{"compound": "Ti3Pt–amorphous ZrO2 interface", "method": "r²SCAN with HSE06 band edges", "remark": "a learned potential made the glass; doubtful", "p-type Schottky barrier [eV]": 4.104}
{"compound": "largely disordered MoSr on amorphous HfSiO4 with 2 O/nm² between them", "method": "r2SCAN meta-GGA", "remark": "a learned potential made the glass; this method failed its lab check", "effective metal work function [eV]": 3.523}
{"compound": "Pm-3m BaZrO3(110) on Fm-3m CoSi2(110)", "method": "r²SCAN+rVV10", "remark": "it rests on a soft mode; an idealized interface; this method failed its lab check", "inverse interfacial capacitance density including ionic relaxation [m²/F]": 0.6, "added EOT (electronic + ionic response) [Å]": 0.2}
{"compound": "Fd-3m MgAl2O4(100) on Fm-3m Pd(100)", "method": "r²SCAN+rVV10", "remark": "this method missed its lab check", "static dielectric constant ε⊥ of the film perpendicular to its plane": 7.96}
{"compound": "Re3B on AlGaN2(0001)", "method": "r²SCAN with HSE06 band edges", "remark": "this method failed its lab check", "n-type Schottky barrier [eV]": 2.11, "p-type Schottky barrier [eV]": 2.07}
{"compound": "Cl as an interstitial at the interface of NiGe(010) on Ge(001)", "system": "1.55×10¹⁴ per cm²", "method": "r2SCAN meta-GGA", "remark": "another sort of site lies lower; a nearly equal site gives another shift; a lone dopant may differ; an idealized interface; this method failed its lab check", "energy of the interstitial configuration in the interior of germanium, measured from the primary interface site [eV]": 1.71, "ΔE (main interface site → interfacial interstitial site) [eV]": 0.00, "E(Ge site, 1st atomic layer of Ge) − E(main interface site) [eV]": -0.77, "energy difference, bulk interstitial in NiGe minus principal interface site [eV]": 2.86, "relative energy (Ge site in bulk-like NiGe vs. main interface site) [eV]": 1.12}
{"compound": "ZrB12 on 4H-SiC(0001)", "method": "r2SCAN meta-GGA", "interfacial energy [J/m^2]": 1.38}
{"compound": "P4/nmm LaOCl(001)/P63/mmc Ru(10-10)", "method": "r²SCAN+rVV10", "remark": "this method missed its lab check", "static dielectric constant ε⊥ of the film perpendicular to its plane": 10.5}
{"compound": "I4/mmm SrGa4(112)/Fd-3m NdMg2(100)", "method": "r²SCAN+rVV10", "ideal work of separation (W_sep) [J/m^2]": 1.91, "d_min (film–substrate) [Å]": 2.77, "Φ(SrGa4) − Φ(NdMg2) [eV]": 0.78}
{"compound": "Sm deposited on AlGaN2(10-10)", "method": "r2SCAN meta-GGA", "interfacial energy [J/m^2]": -1.75}
{"compound": "amorphous Si0.6La0.4O1.8 on GaN", "method": "r²SCAN with hybrid band edges", "remark": "a learned potential made the glass; this method failed a lab check: barrier for electrons", "CBO (Si0.6La0.4O1.8 − GaN) [eV]": 3.129}
{"compound": "VIr deposited on Si(111)", "method": "r²SCAN with HSE06 band edges", "remark": "this method failed its lab check", "n-type Schottky barrier [eV]": 0.68, "p-type Schottky barrier [eV]": 0.44}
{"compound": "Ag(001)/HfO2(−111) (baddeleyite type)", "method": "r²SCAN+rVV10 with HSE06 band edges", "n-type Schottky barrier [eV]": 1.64}
{"compound": "P6/mmm ScB2(10-11)/P63/mmc Zr2N2S(0001)", "method": "r²SCAN+rVV10", "remark": "this method failed a lab check: work of separation", "ideal work of separation (W_sep) [J/m^2]": 2.33}
{"compound": "Pb3Sn on amorphous ZrO2", "method": "r2SCAN meta-GGA", "remark": "a learned potential made the glass; this method failed a lab check: effective work function on HfO₂", "effective metal work function [eV]": 4.241}
{"compound": "F-43m CuBr(110)/I-42d CdSiAs2(110)", "method": "r²SCAN+rVV10", "ideal work of adhesion [J/m^2]": 0.81, "closest approach of atoms across the junction [Å]": 2.28, "interfacial dipole [eV]": -0.04}
{"compound": "Pm-3m CoAl(110)/Ia-3 Lu2O3(110)", "method": "r²SCAN+rVV10", "d_min (film–substrate) [Å]": 1.90, "interfacial dipole [eV]": 2.40}
{"compound": "P-31m Ta2N(10-10)/Pbca HfO2(010)", "method": "r²SCAN+rVV10", "remark": "this method failed a lab check: work of separation", "ideal work of separation (W_sep) [J/m^2]": 3.34}
{"compound": "Fm-3m ThSe(100)/P4/mmm TaRu(101)", "method": "r²SCAN+rVV10", "ideal work of separation (W_sep) [J/m^2]": 2.31, "d_min (film–substrate) [Å]": 2.67, "Φ(ThSe) − Φ(TaRu) [eV]": -2.05}
{"compound": "S in place of Si at the interface of Y3Si5(0001) on Si(111)", "system": "1.3×10¹⁴ per cm²", "method": "r2SCAN meta-GGA", "remark": "a lone dopant may differ; an idealized interface; this method failed its lab check", "energy of the interstitial configuration in the interior of silicon, measured from the primary interface site [eV]": 2.78, "relative energy when substituting for Si in the bulk-like region of Si (main interface site = 0) [eV]": 2.76, "energy for Si-site substitution in the sixth atomic plane of Si with respect to the main interfacial site [eV]": 2.74, "substitutional impurity energy in the third atomic plane of silicon, referenced to the principal interface site [eV]": 2.57, "E(Si site, 1st atomic layer of Si) − E(main interface site) [eV]": 1.59, "site energy when replacing silicon in the second atomic layer of Y3Si5, with the main interface site taken as zero [eV]": 0.00}
{"compound": "Os(0001)/TiO2(001) (brookite type)", "method": "r²SCAN+rVV10 with HSE06 band edges", "n-type Schottky barrier [eV]": 0.82}
{"compound": "I-42d CdSnP2(110)/P-4m2 AlGaAs2(100) [zincblende (110)] junction", "method": "HSE06 hybrid DFT", "remark": "not checked against measurements", "VBO (CdSnP2 − AlGaAs2) [eV]": -0.09, "CBO (CdSnP2 − AlGaAs2) [eV]": -0.65}
{"compound": "TiSi(101)/Si(001) interface with Sn substituted for Si", "system": "1.69 x 10^14 cm^-2", "method": "r2SCAN meta-GGA", "remark": "an idealized interface; this method failed its lab check", "E(impurity at interface) − E(impurity in bulk Si) [eV]": -0.29, "segregation energy from bulk TiSi [eV]": -1.46, "partition energy ΔE_part (TiSi − Si) [eV]": 1.17, "ΔSBH for electrons (doped − undoped) [eV]": -0.04}
{"compound": "HfNi2Ga on CdS(0001)", "method": "r2SCAN meta-GGA", "interfacial energy [J/m^2]": -1.11}